Simulation summary

When Ta on Zn's site in wurtzite ZnO (P63mc) (charge +3, no free-carrier scattering, 1e20 defects/cm³) is calculated with HSE06 (partly with r²SCAN force constants) + T-matrix and Boltzmann transport (remark: the same calculation in r2SCAN missed its lab check on dopants that give free carriers; the defect's scattering is probably a little low; the longest shear waves are probably too slow), the mean phonon-defect scattering rate (0.5 THz) is 0.50 ns⁻¹ and the mean phonon-defect scattering rate (1 THz) is 8.1 ns⁻¹.
When H2O adsorbed on a full inhibitor layer of benzenethiol (bound by PhSH + NH2* → C6H5S* + NH3; 3.4 per nm²) on a-Si3N4 with an areal density of 4.3 per nm² for NH2 and 4.3 per nm² for NH (1.16 nm² cell) is calculated with HSE06-D3(BJ)//r²SCAN+rVV10 (remark: r2SCAN+rVV10 missed its lab check on layers' densities and losses; one patch of a glass that a learned potential made; the slab has a lower form), the molecular adsorption energy (negative if bound) is -0.30 eV.
When Hf0.5Zr0.5O2 (polar orthorhombic Pca2₁) doped with Tm on 18.8% of the cation sublattice and charge-balanced by vacancies on 4.69% of O sites (stress-free, one quasi-random Hf13Zr13Tm6O61 cell, single domain, axis 1 the long one and 3 along the polarization as counted from fluorite) is calculated with DFT-LDA (remark: not checked against measurements; the polar phase is strongly distorted), the elastic constant C44 is 68 GPa, the elastic constant C55 is 59 GPa and the elastic constant C66 is 87 GPa.
When PO on Mo(110) is calculated with rev-vdW-DF2, the shortest bond from adsorbate O to surface Mo is 2.07 Å, the shortest bond from adsorbate P to surface Mo is 2.41 Å and the O-P bond length within the adsorbate is 1.77 Å.
We ran r²SCAN on an O atom (bonded to 2 In and 2 Zn; 3.45 Å from the defect) at an O vacancy (charge 0; the missing O was bonded to 1 In, 1 Ga and 1 Zn; nearest metals In at 1.6 Å, Ga at 1.7 Å, Zn at 1.8 Å, In at 3.7 Å and Zn at 4.0 Å) in low-density a-InGaZnO4 (ρ = 4.75 g/cm³) (remark: such values missed their lab check; a learned potential made the glass) and found that its quadrupole coupling C_Q of ¹⁷O is 1.94 MHz and its field-gradient asymmetry η is 0.36.
When the iridium interstitial (Ir_i) in 4H-SiC (in its lowest form at each charge) is calculated with HSE (remark: not checked against measurements), the transition level above valence band (0/-1) is 1.92 eV, the pressure coefficient of the transition level's height above the valence band (0/-1) is -6 meV/GPa and the pressure coefficient of the transition level's depth below the conduction band (0/-1) is 9 meV/GPa.
When a full inhibitor layer of trimethoxy(propyl)silane (bound by Si(nPr)(OMe)3 + H* → SiC5H13O2* + CH4O) on amorphous HfO2 film surface with an areal OH density of 6.7/nm² (1.19 nm² cell, 2.5 molecules per nm²) is calculated with ωB97M-V//r²SCAN+rVV10 (remark: r2SCAN+rVV10 missed its lab check on layers' densities and losses; one patch of a glass that a learned potential made), the mean reaction energy per molecule is -0.98 eV and the reaction energy of putting back the most weakly held molecule is -0.67 eV.
We ran CCSD(T) with measured sublimation enthalpies and rev-vdW-DF2's formation energy of the solid on the reaction 3 Ir(EtCp)(cod)(g) + 5 SiH3N(CH3)2(g) → Ir3Si5(s) + 3 cyclo[C(CHCH3)CHCHCHCH](g) + 3 CHCCCH(g) + 17/2 C2H2(g) + 5 HCN(g) + 28 H2(g) (cod: 1,5-cyclooctadiene) and found that its reaction enthalpy at 298 K is 39.54 eV.
When dissociation of adsorbed Ru(CF3C(O)CC(CF3)O) into Ru* and CF3C(O)CC(CF3)O* on Ru(0001) is calculated with RPBE//rev-vdW-DF2 (remark: this method puts whole depositions too far uphill), the reaction energy (each species adsorbed separately) is -0.02 eV.
When an unsaturated bond on a Ga atom bonded to three N atoms, close to the interface of Si3N4 on the polar faces of Al0.25Ga0.75N (0.6 Å into the Al0.25Ga0.75N from interface 1, the metal face, (0001), of Al0.25Ga0.75N against Si3N4, total charge 0, reaction: Ga-H + HF → Ga-F + H2) is calculated with r²SCAN (remark: one path at one site in one model; the bonds that change differ from those named; a doubtful saddle; no saddle lies above both ends; not checked against measurements), the energy of the transition state relative to the neutral passivated site alone and HF in the gas is 1.87 eV.
We ran r²SCAN+rVV10 on the reaction Ru(EtCp)2 → C14H17Ru* + H* (by C-H scission; Ru(EtCp)2 = bis(ethylcyclopentadienyl)ruthenium) at a full inhibitor layer of acetic acid (bound by AcOH → C2H3O2* + ½ H2; 6.7 per nm²), less one molecule per cell, on pristine Cu(111) (1.48 nm² cell) (remark: an unconfirmed saddle; the inhibitors move aside, over an unknown barrier) and found that its reacting C-H distance at the transition state is 1.92 Å, its reacting H-Cu distance at the transition state is 1.61 Å and its reacting C-Cu distance at the transition state is 2.12 Å.
When a Si atom (bonded to 3 H and C) of gaseous methylsilane (SiH3Me) (isolated molecule) is calculated with r²SCAN ΔSCF on r²SCAN+rVV10 geometries, the core-level Si 2p3/2 binding energy (from the vacuum level, calibrated to one measured line) is 106.65 eV, the core-level Si 2p3/2 binding-energy shift (relative to Si bonded to 4 H in gaseous SiH4) is -0.45 eV, the initial-state part of the Si 2p3/2 shift (relative to Si bonded to 4 H in gaseous SiH4) is -0.25 eV and the final-state (screening) part of the Si 2p3/2 shift (relative to Si bonded to 4 H in gaseous SiH4) is -0.20 eV.
We ran HSE06+rVV10 on r²SCAN+rVV10 geometries on single W atom on unsupported 1H-phase MoSe2 monolayer with a pore left by removing one Mo and its full shell of six Se (remark: not checked against measurements; the empty opening is metastable; leaving the opening costs more) and found that its barrier to pass through the sheet from where it lands is 1.07 eV and its barrier to pass through the sheet from its deepest site is 1.47 eV.
When the surface reaction Rh(CH2CHCHCH2)(ads) + O(ads) → Rh(CH2CHCCH2)(ads) + OH(ads) on Rh(111) is calculated with r²SCAN+rVV10//rev-vdW-DF2 (remark: the same calculation in rev-vdW-DF2 missed its lab check; the slab's lower magnetic state isn't used), the activation barrier from the separately adsorbed reactants is 1.44 eV.
When the carbon–boron complex (C_O–B_Si) in α-quartz SiO2 (charge 0, spin 1/2, about C1 symmetry, nucleus: O with 1 B at 1.36 Å and 1 Si at 1.62 Å, 2.55 Å from the atom with the most spin) is calculated with PBEsol on HSE06 geometries, the isotropic ¹⁷O hyperfine coupling a is -7.57 MHz, the axial ¹⁷O hyperfine coupling b (A∥ = a + 2b) is -3.79 MHz, the quadrupole coupling eQVzz/h of ¹⁷O is -4.97 MHz and the net spin on the atom (in its Voronoi cell) is 0.022 electrons.
When the reaction Si-Si + HF → Si-F + H-Si of one molecule with one Si-Si bond in silicon-rich a-SiN:H ([H] = 13 at.%, cell composition Si52N56H16) (at one 2.44 Å bond picked for a low product, with the attacked Si bonded to 3 N and 1 Si, and the leaving Si to 3 N and 1 Si at angles of 90°, 114° and 119° to the bond) is calculated with rev-vdW-DF2 on r²SCAN+rVV10 geometries (remark: the same calculation in r2SCAN+rVV10 missed its lab check on reaction energies; the glass is a bond-switching model), the reaction energy (from the free gas and the empty glass, negative if favourable) is -1.37 eV.
When dissolved Cu in NiSi (Pnma) (rich limits set by the pure elements or spontaneous vacancies, ignoring other compounds) is calculated with r²SCAN (remark: not checked against measurements), the equilibrium activation energy of diffusion as an interstitial, from its most stable site (Ni-rich) is 3.19 eV and the equilibrium activation energy of diffusion as an interstitial, from its most stable site (Si-rich) is 2.84 eV.
We ran r²SCAN-D4//ωB97X-D3(BJ) on the gas-phase dissociative ionization e⁻ + HfCl2(NEt2) → HfCl(NEt2)⁺ (rearranged) + Cl + 2 e⁻ (remark: not checked against measurements) and found that its thermochemical threshold energy at 0 K is 11.29 eV.
When gaseous Zr(NEtMe)4 (name: tetrakis(ethylmethylamido)zirconium (TEMAZ)) is calculated with binary-encounter-Bethe (BEB) theory on Hartree-Fock orbitals with an ωB97M-V threshold (remark: not checked against measurements; Hartree-Fock's electronic state may differ from DFT's), the peak total electron-impact ionization cross section is 46.1 Å² and the electron energy at the peak of the ionization cross section is 76 eV.
We ran ωB97M-V//ωB97X-D3(BJ) on the gas-phase dissociative ionization e⁻ + GaH2(NMe2) → GaH2 + NMe2⁺ + 2 e⁻ (remark: not checked against measurements; a ground state's spin is unsure; the ion is taken intact, though it has a lower isomer) and found that its thermochemical threshold energy at 0 K is 12.22 eV.
When the reaction Si-O + CH3OH → Si-OCH3 + H-O of one molecule with one Si-O bond in methyl-terminated OSG (SiCOH) with Me/Si ≈ 0.67 (Si27C18O45H54 cell) (at one 1.63 Å bond picked for a low transition state, with the attacked Si bonded to 4 O, and the leaving O to 2 Si at an angle of 134° to the bond, at the transition state) is calculated with r²SCAN+rVV10 (remark: the glass is a bond-switching model), the Bader charge of the attacked Si is 3.26 e, the Bader charge of the leaving O is -1.56 e, the Bader charge of the molecule's O is -1.32 e and the Bader charge of the transferred H is 0.66 e.
We ran LAK on r²SCAN geometries on an O atom (bonded to 3 Ga; 3.77 Å from the defect) (the higher in coupling of 2 such) at interstitial H (charge +1; as a hydroxyl; nearest metals Ga at 2.5 Å, Ga at 2.7 Å, Ga at 2.8 Å, Ga at 2.8 Å and Ga at 2.8 Å) in amorphous Ga2O3 (remark: such values missed their lab check; a learned potential made the glass) and found that its quadrupole coupling C_Q of ¹⁷O is 5.89 MHz.
When the process SCl(g) + e⁻ → S(g) + Cl⁺(g) + 2e⁻ is calculated with PBE0-D3(BJ)//ωB97X-D3(BJ) (remark: not checked against measurements), the thermochemical threshold energy at 0 K is 16.02 eV.
We ran transition-state theory with Eckart tunneling on PBE0-D3(BJ)//ωB97X-D3(BJ) on the gas-phase ligand exchange Cu(Me-amd) + Si2H6 → CuH + CH3NC(CH3)N(CH3)SiH2SiH3 (Me-amd: N,N'-dimethylacetamidinate) (remark: not checked against measurements; overstated, as the saddle lies below the reactants; the pair may be trapped as a complex) and found that its log10 of the rate constant in cm³ molecule⁻¹ s⁻¹ (100 °C, high-pressure limit) is -9.6, its log10 of the rate constant in cm³ molecule⁻¹ s⁻¹ (200 °C, high-pressure limit) is -9.7, its log10 of the rate constant in cm³ molecule⁻¹ s⁻¹ (300 °C, high-pressure limit) is -9.8 and its log10 of the rate constant in cm³ molecule⁻¹ s⁻¹ (400 °C, high-pressure limit) is -10.3.